We ran Boltzmann equation in the hybrid HSE06 on FeIrO₄ (Cmmm) (temperature: 300) (remark: without scattering by spins) and found that its κ_l,avg (HSE06, T = 300 K) is 28.39 W/(m K), its phonon thermal conductivity κ_ph in the direction where it is lowest, from the Boltzmann equation with HSE06 at room temperature is 15.37 W/(m K) and its max-to-min anisotropy ratio of the phonon thermal conductivity at room temperature from HSE06 BTE calculations is 3.05.
We ran HSE06 on C8N2F4 (P212121) and found that its theoretical bandgap is 4.21 eV.
When Er₃Ni₂Ga₄ (P6̄) is calculated with PBEsol with the coupling to phonons, the electronic specific heat coefficient γ is 13.41 mJ/(mol K²).
When SrHfGeO₅ (C2/c) is calculated with r2SCAN+rVV10, the bulk modulus is 115 GPa.
We ran r2SCAN+rVV10 on a (114)-oriented surface of Ni₇InAs₂ (I4/mmm) (spin polarization neglected) and found that its specific surface energy is 1.63 J/m².
When Ba₃IrO₅ (Immm) is calculated with r²SCAN, the crystal density is 7.57 g/cc, the energy above the convex hull of competing phases is 21 meV atom⁻¹, the cohesive energy per atom is 5.32 eV/atom and the DOS at E_F is 0.24 per eV per atom.
When Sr₃Ge₂P₄ (P2₁/c) is calculated with r2SCAN+rVV10, the static relative permittivity is 15.2.
When BeCdSn₂As₄ (I4̄) is calculated with r²SCAN, the r2SCAN-BTE phonon thermal conductivity at room temperature, maximised over all directions is 12.91 W/(m K).
When a (101̄3)-oriented surface of LiCaPb (P6̄m2) is calculated with r²SCAN, the specific surface energy is 0.70 J/m².
We ran r2SCAN, of the electrons alone, at long wavelengths on cubic stannous tungstate and found that its birefringence is 0.000 and its refractive index is 2.003.
When Cs2Na2B10O17 (C2/c) is calculated with r²SCAN, the modulus of rigidity (G) is 25 GPa and the Young modulus is 61 GPa.
We ran Boltzmann equation in r2SCAN+rVV10 on SiTeS (P1̄) (temperature: 300) (remark: relaxed again to a volume 8% smaller than its try's) and found that its average κ_L at room temperature (BTE, r2SCAN) is 3.36 W/(m K), its smallest principal value of the lattice thermal conductivity tensor at room temperature from the Boltzmann transport equation with r²SCAN is 0.94 W/(m K), its ratio of κ_L in the most conductive direction to that in the least conductive at room temperature (Boltzmann transport, r²SCAN) is 8.31, its r2SCAN Boltzmann-equation mean phonon linewidth relative to frequency at room temperature is 1.72 % and its wave-like tunneling fraction of the lattice thermal conductivity at room temperature from the Boltzmann transport equation with r2SCAN is 1.30 %.
When monoclinic germanium phosphide is calculated with r2SCAN+D4, the total magnetic moment per atom is 0.00 μB per atom.
We ran r2SCAN+rVV10 on the (100) surface of Hg3CdTe4 (P-43m) and found that its VBM depth below vacuum is 5.36 eV.
We ran HSE06 on MgPt3O6 (Cmmm) (remark: without LO-TO splitting) and found that its maximum zone-center phonon frequency (no LO-TO splitting) is 776 1/cm.
We ran r2SCAN+rVV10 on ThSbN (C2/m) and found that its volume is 23.0 Å³ per atom.